First-principles data

Within hybrid DFT (HSE06), BeCu2SnSe4 (Ama2, no. 40) (remark: doubtful: it includes the strain energy of another functional's geometry) is found to have an E_form of -0.44 eV/atom. Within SevenNet-0 (machine-learned potential), HfZrMo6N8 (Fmmm) is found to have an E_form of -0.64 eV/atom.